{"compound": "the gas-phase protolysis GeH(OCH3)3 + CH3OH → Ge(OCH3)4 + H2", "method": "ωB97X-D3(BJ)", "newly formed Ge–O bond distance in product 1 [Å]": 1.75, "first-product Mayer bond order for the newly created Ge–O bond": 1.08, "Hirshfeld charge q(Ge) in the first product [e]": 0.64, "new H-H bond length (product 2) [Å]": 0.76, "H–H Mayer bond order (newly formed bond, second product)": 1.00}